Simulation summary

Compound  Symmetry  Case  Theory  Theoretical smallest direct gap [eV]
AlSbSSe3  P1  -  HSE06  2.479
monoclinic Cd4S3Te3Zn2  Cm  -0.5% biaxial strain in the (001) plane  AM05  0.241